Calculated properties

Formula  Case  Method  Remark  Result
the reaction MoI4* → MoI3* + I* on Mo(110) precovered with 10.7 NH per nm²  1.12 nm² cell  RPBE//rev-vdW-DF2  the layer rearranges into a higher form than its reference, and a lower one may exist; the barrier may be far too high, as the path may not begin at the reactant's lowest pose  forward barrier Ea,fwd, referenced to the adsorbed reactant 0.20 eV
reaction RuCp2* → Ru(cyclo[CCHCHCHCH])(Cp)* + H* on Ru(10-15) precovered with 11.8 H per nm²  supercell area of 1.69 nm²  optB88-vdW//rev-vdW-DF2  the same calculation in rev-vdW-DF2 missed its lab check on clean surfaces' barriers; an adsorbate's ring lies on the surface, and has nearly left its metal  forward barrier Ea,fwd, referenced to the adsorbed reactant 0.52 eV
surface reaction IrF₆_ads → IrF₅_ads + F_ads on Ir(111) with 15.5 × 10¹⁴ cm⁻² of preadsorbed Zn  supercell area of 1.03 nm²  optB88-vdW//rev-vdW-DF2  the same calculation in rev-vdW-DF2 missed its lab check on clean surfaces' barriers  forward barrier Ea,fwd, referenced to the adsorbed reactant 0.19 eV; apparent activation energy relative to the gas-phase reactant -3.68 eV
CH₃CH(CH₃)OH(ad) → CH₃CH(CH₂)OH(ad) + H(ad) on Cp/Rh(111) (Cp precoverage 1.9 × 10¹⁴ cm⁻²)  supercell area of 1.57 nm²  rev-vdW-DF2  this method missed its lab check on clean surfaces' barriers  forward barrier Ea,fwd, referenced to the adsorbed reactant 0.71 eV